{"compound": "Si dangling-bond defect of the Si_2O≡Si type near the interface of HfO₂ on Si(001)", "system": "0.4 Å into the Si from interface 1, the upper (001) face of Si against HfO2, total charge 0, reaction: Si• + HF → Si-F + H", "method": "hybrid DFT (HSE06)", "remark": "one path at one site in one model; the released atom ends up bonded, not free; an end point may not be fully relaxed; the path dips below its start; the reactants have a lower arrangement; not checked against measurements", "initial-state energy relative to the isolated neutral dangling bond and gas-phase HF [eV]": 0.14}